Computed values

At the HSE06+D3 level, C2H8FN4O4P [Cc] (uniaxially strained by -1.6% along [001]) shows a maximum first-shell P–neighbour separation r_max of 1.572 Å and an average strain perpendicular to the loading direction of 0.318 %.

At the r2SCAN meta-GGA level, MoP2 [Cmc2_1] (uniaxially strained by -1.5% along [100]) shows a maximum first-shell P–neighbour separation r_max of 2.162 Å and an average strain perpendicular to the loading direction of 0.321 %.

At the r2SCAN meta-GGA level, In3Ga4P6As [Cm] (-0.75% biaxial strain in the (100) plane) shows a maximum first-shell P–neighbour separation r_max of 2.544 Å and a (100) out-of-plane strain of 0.481 %.

At the r2SCAN meta-GGA level, Ag3P11 [Cm] (-1% biaxial strain parallel to (100)) (remark: doubtful: the result may have an error that comes from the set-up or the analysis) shows a maximum first-shell P–neighbour separation r_max of 2.552 Å.

At the HSE06 hybrid DFT level, Zn3P2O8 [P-1] (uniaxially strained by -1.5% along [010]) shows a maximum first-shell P–neighbour separation r_max of 1.550 Å and an average strain perpendicular to the loading direction of 0.558 %.

At the r2SCAN meta-GGA level, ordered La2Ni2GeAs0.5P0.5 [Imm2] shows a maximum first-shell P–neighbour separation r_max of 2.330 Å.

At the r2SCAN+rVV10 level, Ga4Al3N4P3 [Imm2] (uniaxially strained by +3% along [010]) shows a maximum first-shell P–neighbour separation r_max of 2.299 Å and an average strain perpendicular to the loading direction of -0.844 %.

At the r2SCAN meta-GGA level, ordered In0.125Al0.875As0.875P0.125 [Cm] (-3% biaxial strain parallel to (100)) shows a maximum first-shell P–neighbour separation r_max of 2.537 Å and a (100) out-of-plane strain of 1.577 %.

According to HSE06 hybrid DFT, AgPS [Pnma] (at 2 GPa) has a maximum first-shell P–neighbour separation r_max of 2.415 Å and a relative volume change of -3.222 %.

At the r2SCAN meta-GGA level, ScCsH2P2O8 [P2_1/c] (uniaxially strained by +1.5% along [100]) shows a maximum first-shell P–neighbour separation r_max of 1.607 Å and an average strain perpendicular to the loading direction of -0.425 %.

At the HSE06 hybrid DFT level, Al4In2PSb5 [Cm] (-1.2% biaxial strain parallel to (001)) shows a maximum first-shell P–neighbour separation r_max of 2.594 Å and a (001) out-of-plane strain of 0.667 %.

At the DFT (PBEsol) level, Li5PS4Cl2 [Amm2] (uniaxially strained by -4.5% along [010]) shows a maximum first-shell P–neighbour separation r_max of 2.056 Å and an average strain perpendicular to the loading direction of 1.380 %.

According to HSE06 hybrid DFT, CdP2 [Pna21] (at 4 GPa) has a maximum first-shell P–neighbour separation r_max of 2.171 Å and a relative volume change of -5.522 %.

At the HSE06 hybrid DFT level, ordered Ga0.25Al0.75P0.5Sb0.5 [Amm2] (uniaxially strained by -2% along [001]) shows a maximum first-shell P–neighbour separation r_max of 2.434 Å and an average strain perpendicular to the loading direction of 0.648 %.

At the r2SCAN meta-GGA level, ordered In0.8Al0.2P0.2As0.8 [Cm] (+2% biaxial strain parallel to (001)) shows a maximum first-shell P–neighbour separation r_max of 2.605 Å and a (001) out-of-plane strain of -1.741 %.

At the r2SCAN meta-GGA level, Ba8Sn3GeP8 [P1] (-2.4% biaxial strain in the (001) plane) shows a maximum first-shell P–neighbour separation r_max of 2.483 Å and a (001) out-of-plane strain of 1.750 %.

According to r2SCAN meta-GGA, TiSb3P [Pm] (uniaxially strained by +2% along [010]) has a maximum first-shell P–neighbour separation r_max of 2.794 Å and an average strain perpendicular to the loading direction of -0.621 %.

At the r2SCAN meta-GGA level, Al8N2P4SbAs [Amm2] (uniaxially strained by -2.25% along [001]) shows a maximum first-shell P–neighbour separation r_max of 2.364 Å and an average strain perpendicular to the loading direction of 0.767 %.

At the r2SCAN+D3(BJ) level, ScPS4 [P-1] (-1.5% biaxial strain parallel to (001)) shows a maximum first-shell P–neighbour separation r_max of 2.052 Å and a (001) out-of-plane strain of 1.121 %.

At the HSE06+D3 level, C4H8N3O4P [P1] shows a maximum first-shell P–neighbour separation r_max of 1.567 Å.

According to HSE06+D3, C2H3P [Cmc2_1] (under 1.5 GPa) has a maximum first-shell P–neighbour separation r_max of 1.537 Å and a relative volume change of -16.68 %.

At the HSE06 hybrid DFT level, YP5 [P2_1/m] (uniaxially strained by +2% along [100]) shows a maximum first-shell P–neighbour separation r_max of 2.199 Å and an average strain perpendicular to the loading direction of -0.325 %.

According to r2SCAN meta-GGA, Bi4Rh3CoP4 [P1] (-1% biaxial strain parallel to (100)) has a maximum first-shell P–neighbour separation r_max of 2.356 Å and a (100) out-of-plane strain of 0.525 %.

At the HSE06 hybrid DFT level, Be3MgGe4P8 [C2] (-2.25% biaxial strain parallel to (001)) shows a maximum first-shell P–neighbour separation r_max of 2.406 Å and a (001) out-of-plane strain of 1.295 %.